First-principles data

β-Si3N4(0001) with 6.0 NH2 and 6.0 NH per nm², band of the Si-N stretch of NH2 bonded to Hf and Si (mixed with the motion of the slab's own bonds; 4 modes per cell) at the reacting site before the step N-HfCl3* + NH3 → N-HfCl2(NH2)* + HCl (earlier: HfCl4 binds at N-H and loses Cl as HCl), 1.5 nm² cell by PBEsol → mean internuclear distance r of the bonds taking part in the stretch 1.762 Å
α-cristobalite SiO2(101) with 4.9 single silanols per nm², band of the symmetric Mo-Cl stretch of Cl bonded to Mo (one mode per cell) at the reacting site before the step O-MoCl4* + NH3 → O-MoCl3(NH2)* + HCl (earlier: MoCl5 binds at O-H and loses Cl as HCl), 1.6 nm² cell by rev-vdW-DF2 → mean internuclear distance r of the bonds taking part in the stretch 2.260 Å
p(2×2) asymmetric-dimer phase of bare Si(100), band of the C-H stretch of CH3 bonded to N (one mode per cell) at the reacting site after the step Hf(NEtMe)4 → Hf(NEtMe)3* + NEtMe*, 1.2 nm² cell by PBEsol (remark: the product may have lower forms) → mean internuclear distance r of the bonds taking part in the stretch 1.109 Å
OH-terminated α-Al2O3(0001) with 15.3 bridging OH nm⁻², band of the O-H stretch of OH bonded to two Al (the lower in wavenumber of 2 such; one mode per cell) at the reacting site before the step O-H* + O-HfCl3* → (O)2HfCl2* + HCl (earlier: HfCl4 binds at O-H and loses Cl as HCl), 1.4 nm² cell by r2SCAN+rVV10 → mean internuclear distance r of the bonds taking part in the stretch 0.962 Å, longitudinal Cartesian force constant between the bonded atoms 48.7 eV/Å²
hydroxylated m-HfO2(-111) with 2.3 terminal and 2.3 bridging OH groups per nm², band of the O-H stretch of hydrogen-bonded OH bonded to two Hf (the 2nd highest in wavenumber of 3 such; one mode per cell) at the reacting site after the step (O)2HfCl2* + H2O → (O)2HfCl(OH)* + HCl (earlier: HfCl4 binds at O-H and loses Cl as HCl, then the grafted group loses Cl as HCl to another O-H), 1.3 nm² cell by r2SCAN+rVV10 (remark: the product may have lower forms) → mean internuclear distance r of the bonds taking part in the stretch 0.995 Å, longitudinal Cartesian force constant between the bonded atoms 34.7 eV/Å², HB length (H...O) 1.75 Å
Ge(110) covered with hydrogen except at the reacting site, band of the symmetric Si-H stretch of SiH3 bonded to Ge (one mode per cell) at the reacting site before the step SiH3* → SiH* + H2(g) (at two bonded surface atoms (Ge-SiH3 and Ge-H)), 1.4 nm² cell by rev-vdW-DF2 → mean internuclear distance r of the bonds taking part in the stretch 1.497 Å
(10-10) face of AlN whose topmost Al atoms each carry one NH2 and whose topmost N atoms each carry one H, band of the Al-N stretch of NH2 bonded to Al and Hf (one mode per cell) at the reacting site after the step N-H* + HfCl4 → N-HfCl3* + HCl, 0.9 nm² cell by rev-vdW-DF2 (remark: the product may have lower forms) → mean internuclear distance r of the bonds taking part in the stretch 1.915 Å
amorphous Si2N2O with 1.7 NH2/nm², 3.4 OH/nm² and 3.4 NH/nm², band of the Si-N stretch of NH2 bonded to Si (mixed with the motion of the slab's own bonds; antisymmetric Si-N stretch of NH bonded to two Si; 3 modes per cell), 1.2 nm² cell by rev-vdW-DF2 (remark: one small patch, and a learned potential made the glass) → mean internuclear distance r of the bonds taking part in the stretch 1.715 Å